Simulation summary

With ωB97X-D3(BJ), we obtain for the transition state of the gas-phase ligand exchange HfI4 + GeH4 → HfHI3 + GeH3I (singlet path) a r_Ge–I (forming bond) of 2.71 Å and a Mayer bond order of the incipient Ge···I bond of 0.67.